Within DFT-r2SCAN, Sc3Ir2In3 [P-62m] is found to have a width of hyperbolic range of 0.00 eV and a mean interband ε2 from 800 to 2500 nm of 44. C12H24Si3 [Fdd2] was studied in r2SCAN+rVV10 shifted to the HSE06 gap, where its onset of direct absorption at 1 per μm equals 5.95 eV, its calculated onset above band gap equals 0.08 eV, its onset of direct absorption at 10 per μm equals 5.96 eV, its direct absorption at 589 nm equals 0.00 per μm and its efficiency of an ideal solar cell 0.5 μm thick by direct absorption equals 0.0 %.